Computed values

At the r²SCAN level, orthorhombic Au8ZnIn2 [No. 71] shows a theoretical E_g (with SOC) of 0.00 eV.
At the r²SCAN level, orthorhombic VNiPt [No. 47] shows a color coordinate L* of 84, a CIELAB a* of 0.00, a b* value of -2 and a C* (CIELAB color) of 2.
At the r2SCAN+rVV10 shifted to the HSE06 gap level, monoclinic K4HCl2F [No. 10] shows a direct absorption edge (α = 1 μm⁻¹) of 5.68 eV, a theoretical onset energy in excess of the band gap E_g of 0.32 eV, a direct absorption edge (α = 10 μm⁻¹) of 5.84 eV, an α at 589 nm (direct transitions only) of 0.00 per μm and a limiting efficiency of a 0.5-micrometre-thick solar cell based on the direct absorption spectrum of 0.0 %.
At the r²SCAN level, orthorhombic Ba2ZnGa2 [No. 71] shows a formation energy of -0.4 eV/atom.